First-principles data

We ran RPBE on Ca2Rh12Sb7 (10-10) (No. 174) (remark: on the Rh2Sb side of (10−10), next to Rh) and found that its barrier to splitting adsorbed H2 in RPBE is 0.10 eV, its transition-state energy for splitting H2 in RPBE is -0.32 eV and its energy of H2's fragments side by side in RPBE is -0.69 eV.